WC-type molybdenum mononitride (P-6m2, No. 187) was studied in BLYP, where its E_f equals -0.45 eV atom⁻¹. When MoN (phase not stated) is measured, the formation enthalpy is -17 kcal/mol.

rhombohedral AuBiTeSe (R3m, No. 160) was studied in GGA-PBE (remark: doubtful: it includes the strain energy of another functional's geometry), where its E_f equals -0.10 eV atom⁻¹.

AgGaS2 (Pmn21) was studied in GGA-PBEsol, where its E_f equals -0.43 eV atom⁻¹. Experiment gives AgGaS2 (I-42d) a formation enthalpy of -302.8 kJ/mol, or -0.7846 eV/atom (298 K, EMF).

orthorhombic In3GaS4 (Cmmm, No. 65) was studied in GGA-PBEsol, where its E_f equals -0.46 eV atom⁻¹.

monoclinic SnTi2O6 (C2, No. 5) was studied in r²SCAN (remark: doubtful: it includes the strain energy of another functional's geometry), where its E_f equals -2.62 eV atom⁻¹.

Within GGA-PBE, KBiSn2O6 (Fm-3m) is found to have an E_f of -1.33 eV atom⁻¹.

Within r²SCAN, trigonal MgCd2Zn3Se6 (P31m, No. 157) is found to have an E_f of -0.90 eV atom⁻¹.

Within GGA-PBEsol, orthorhombic Al8As7Sb (Pmm2, No. 25) is found to have an E_f of -0.38 eV atom⁻¹.

Within GGA-PBEsol, monoclinic HfNbCN (C2, No. 5) is found to have an E_f of -1.22 eV atom⁻¹.

LiGaTe2 (R-3m) was studied in PET-OMAD-S (machine-learned potential), where its E_f equals -0.47 eV atom⁻¹.

Within GGA-PBEsol, hexagonal Ba3SeTe2 (P-6m2, No. 187) (P-6m2 chemical order, 19% hetero-pairs) is found to have an E_f of -1.82 eV atom⁻¹.

Within GGA-PBE, CaHfAu8Sb4 (C2/m) is found to have an E_f of -0.18 eV atom⁻¹.

Within r²SCAN, monoclinic Ta3W3C5 (Cm, No. 8) is found to have an E_f of -0.31 eV atom⁻¹.

trigonal Al2GaN3 (P3m1, No. 156) was studied in MACE-MPA-0 (machine-learned potential), where its E_f equals -1.15 eV atom⁻¹.

Ta5VC4 (P-3m1) was studied in LAK (remark: doubtful: it includes the strain energy of another functional's geometry), where its E_f equals -0.32 eV atom⁻¹.

Within GGA-PBEsol, NiAs-type NiTe (P63/mmc) (remark: doubtful: it includes the strain energy of another functional's geometry) is found to have an E_f of -0.21 eV atom⁻¹. In experiments on NiTe (P63/mmc), the formation enthalpy is -8.52 kcal/mol (NiAs type, 298 K).